Calculated properties

cluster of 2 Cu atoms on α-cristobalite SiO2(101) with 4.9 surface Cl per nm², lowest-energy non-flat-lying structure
functional: r2SCAN+rVV10
r_min(Cu-Cu) within the cluster: 2.20 angstrom
shortest distance to a surface Cl atom: 2.23 angstrom
net atomic charge summed over the cluster, Bader method: 0.01 e
net spin magnetisation of the cluster by Hirshfeld partitioning: 0.0 Bohr magnetons
adhesion energy relative to the free cluster frozen in its supported geometry (positive = bound): 0.66 eV

6-atom Cu cluster on TiN(111), with a full layer of O in the places of the next N, and H on one O in three, lowest-energy non-flat-lying structure
functional: r2SCAN+rVV10
remark: an idealized termination
r_min(Cu-Cu) within the cluster: 2.31 angstrom
shortest distance to a surface O atom: 1.87 angstrom
net atomic charge summed over the cluster, Bader method: 0.57 e
net spin magnetisation of the cluster by Hirshfeld partitioning: 0.3 Bohr magnetons
adhesion energy relative to the free cluster frozen in its supported geometry (positive = bound): 3.69 eV

Cu_6 on Cl-terminated Si(100)-(2×1), one Cl per dimer atom, lowest-energy non-flat-lying structure
functional: r2SCAN+rVV10
remark: an atom lies within the surface
r_min(Cu-Cu) within the cluster: 2.22 angstrom
shortest distance to a surface Cl atom: 2.13 angstrom
net atomic charge summed over the cluster, Bader method: 0.34 e
net spin magnetisation of the cluster by Hirshfeld partitioning: 0.0 Bohr magnetons
adhesion energy relative to the free cluster frozen in its supported geometry (positive = bound): 5.31 eV